Computed values

formula & symmetry & system & theory & area fraction of {2−16} facets in the Wulff shape [%] \\
\hline
Ti$_{24}$CsO$_{6}$N$_{21}$ & P$\bar{3}$1m & face: (2 -1 6) & DFT (r2SCAN) & 35 \\